DFT results

BaIrRh2In4 (R-3m, #166) was studied in PET-OMat-S (machine-learned potential), where its formation enthalpy equals -0.30 eV atom⁻¹.
SrPdRuGe2 (I-4m2, #119) was studied in DFT-PBEsol, where its formation enthalpy equals -0.63 eV atom⁻¹.
Within PET-OMat-S (machine-learned potential), Au2Zn2In (P4/mbm, #127) is found to have a formation enthalpy of -0.17 eV atom⁻¹.
A 2D form of Bi5SbSe2Te7 (Cm, #8) (1 layer) was studied in PET-OMat-S+D3(BJ) (machine-learned potential), where its formation enthalpy equals -0.18 eV atom⁻¹.
Sr3PbCu2O6 (C2, #5) was studied in DFT-r2SCAN, where its formation enthalpy equals -1.98 eV atom⁻¹.
Mg2Ir3Sb (P-3m1) was studied in SevenNet-0 (machine-learned potential), where its formation enthalpy equals -0.34 eV atom⁻¹.
Y2VO5 (C2/c, #15) was studied in DFT-HSE06, where its formation enthalpy equals -3.34 eV atom⁻¹.
Within PET-OMat-S (machine-learned potential), Ta4Ru5Zn (P4/mmm, #123) is found to have a formation enthalpy of -0.35 eV atom⁻¹.
Within rVV10, Cd3SnAt8 (Pm, #6) is found to have a formation enthalpy of -0.59 eV atom⁻¹.
MgY2Cu2 (P4/mbm, #127) was studied in DFT (LDA) (remark: doubtful: it includes the strain energy of another functional's geometry), where its formation enthalpy equals -0.21 eV atom⁻¹.
Within DFT-PBEsol, NbRu3Ni2Al4 (Amm2, #38) is found to have a formation enthalpy of -0.60 eV atom⁻¹.
KTlSe3 (Cmc2_1, #36) was studied in r2SCAN+SOC (remark: doubtful: it includes the strain energy of another functional's geometry), where its formation enthalpy equals -0.60 eV atom⁻¹.
Within PBEsol+D3(BJ), Bi4STeSe4 (Cm) (remark: doubtful: it includes the strain energy of another functional's geometry) is found to have a formation enthalpy of -0.37 eV atom⁻¹.
Within DFT-PBEsol, Y4SiSbTe2 (P2/m, #10) is found to have a formation enthalpy of -1.27 eV atom⁻¹.
Within DFT (LDA), In2BiTe (Cmcm) (remark: doubtful: it includes the strain energy of another functional's geometry) is found to have a formation enthalpy of -0.07 eV atom⁻¹.
Within DFT (LDA), Mg2SiO4 (P-3m1) is found to have a formation enthalpy of -3.16 eV atom⁻¹. In the lab, Mg2SiO4 (forsterite, Pnma) shows a formation enthalpy of -2178.5 kJ/mol (298 K).